Computed values

Compound	Symmetry	System	Method	Net moment [μB per atom]
(11-20)-oriented Fe2CoNi surface	No. 160	7.4 Å film	r²SCAN+rVV10	2.12